Calculated properties

1. weberite-type La$_{3}$TaO$_{7}$: r2SCAN+rVV10 electron DOS mass 4.00 m_0, hole DOS mass 3.70 m_0, minimum interband spacing to the next-higher band over near-edge electron states 0.02 eV, m*$_{e}$ along the lightest axis 0.89 m_0, electron effective mass in the heaviest direction 4.69 m_0, splitting between the spin-up and spin-down conduction band minima 0.00 eV
2. GaAlCr$_{2}$O$_{6}$ in R3, ion: Cu, by: interstitial, directions: 1: HSE06 (on a learned potential's structures, which DFT didn't relax again where its forces were small, with any size correction from that potential's own relaxations, and in HSE06's lattice) lowest barrier to long-range interstitial Cu migration with the HSE06 hybrid functional 2.20 eV
3. MoRu$_{5}$Al$_{7}$ in P4/nmm: r²SCAN magnetic moment 0.00 μB/atom
4. ZrTi2O6 in Cmc21: r²SCAN compression modulus 129 GPa
5. Zn$_{6}$In$_{5}$GaAs$_{6}$Te$_{6}$ in P1: r2SCAN+rVV10 ΔE$_{f}$ -0.42 eV atom⁻¹
6. palladium disulfide (PdS$_{2}$) in Pbca: HSE06 computed smallest direct band-gap energy E$_{g}$,dir 1.81 eV
7. Ta$_{2}$FeOsAl$_{2}$ (102) surface in P4/mmm: r²SCAN E$_{surf}$ 2.24 J/m^2
8. CsNb$_{3}$O$_{6}$ in R$\bar{3}$: r²SCAN volume magnetization μ$_{0M}$ 0.00 T
9. HgZn$_{2}$Te$_{3}$ in Cc: HSE06 computed smallest direct band-gap energy E$_{g}$,dir 1.44 eV
10. ThV$_{2}$Si$_{2}$N in P4/mmm: r²SCAN ΔE$_{f}$ -0.97 eV atom⁻¹
11. NaLiSb$_{2}$Se$_{4}$ in Imma: r2SCAN+rVV10 magnetic moment 0.00 μB/atom
12. CsTeO$_{3}$F (103) surface in P2$_{1}$/c: r2SCAN+rVV10 E$_{surf}$ 0.27 J/m^2